r2SCAN+rVV10 run on α-cristobalite SiO2(101) with 4.9 single silanols per nm², band of the Si-O stretch of O bonded to Hf and Si (mixed with the Hf-O stretch of O bonded to Hf and Si; one mode per cell) at the reacting site after the step O-HfCl3* + O → O-HfOCl2* + Cl (earlier: HfCl4 binds at O-H and loses Cl as HCl), 1.6 nm² cell (remark: the product may have lower forms) finished: average bond length for the stretching mode = 1.622 Å, Cartesian harmonic force constant k coupling the two atoms along their bond = 23.9 eV/Å², portion of the band attributable to the stated motion = 47 %